Simulation summary

When YbS (Fm-3m) is measured, the band gap is 1.0 eV (approximate). According to HSEsol, rock salt ytterbium(II) sulfide has a calculated bandgap of 0.77 eV.